Simulation summary

Compound; Symmetry; Theory; Result
Mg₃Pt₄B₃; #220; r2SCAN meta-GGA; "absorption of a small sphere in water (400 to 700 nm) 13 μm²/μm³; absorption of a small sphere in water (700 to 1350 nm) 4.4 μm²/μm³"
CaMg₃Zn₈; #160; r2SCAN meta-GGA; "interband ε2 (3 eV) 8.8; interband ε2 (5 eV) 2.5"
Y2MgCo2; C2/c; r2SCAN meta-GGA; "nearest neighbours (Co–Co) 2.19 Å; nearest neighbours (Mg–Co) 2.68 Å; nearest neighbours (Y–Co) 2.87 Å"
Mg₃Mn₂Si₄O₁₄; #15; r2SCAN+U; magnetisation 0.36 T
Y₄RhPd₃; #25; r2SCAN meta-GGA; "shear modulus 27.6 GPa; Young's modulus 75.2 GPa; Poisson ratio 0.36; density 7.35 g/cm³; hydrostatic bulk modulus 89.5 GPa; universal anisotropy index 1.1"
AgGa₉Al₂; #12; r2SCAN meta-GGA; "unscreened plasma energy of free electrons 8.63 eV; least unscreened plasma energy over polarisations 7.47 eV; lowest plasmon 13.56 eV; plasmonic quality −ε1/ε2 at 633 nm 0.98; sunlight absorbed by an opaque piece 15 %; daylight through a 10 nm film 9 %"
Mg₂Pd₂AgZn₅; #127; r2SCAN meta-GGA; "nearest neighbours (Mg–Pd) 2.56 Å; nearest neighbours (Pd–Zn) 2.56 Å; nearest neighbours (Ag–Zn) 2.80 Å"
CsAsSe₃; #4; r2SCAN+rVV10; mean electron mass 0.66 electron masses
ScPd₂Si; #63; r2SCAN meta-GGA; "elastic constant (C44) 53.6 GPa; elastic constant (C55) 85.5 GPa; elastic constant (C66) 81.5 GPa"
In2ThBr6; C2/c; r2SCAN+rVV10; "shear modulus 9.2 GPa; Young's modulus 24.1 GPa; Poisson ratio 0.31; density 5.49 g/cm³; hydrostatic bulk modulus 20.7 GPa; universal anisotropy index 1.3"
Mg₄Pd₃In₈; #115; r2SCAN meta-GGA; "absorption of a small sphere in water (400 to 700 nm) 9.6 μm²/μm³; absorption of a small sphere in water (700 to 1350 nm) 1.5 μm²/μm³"
Mg₂Pt₂Zn₃; #12; r2SCAN meta-GGA; elastic constant (C46) 4.4 GPa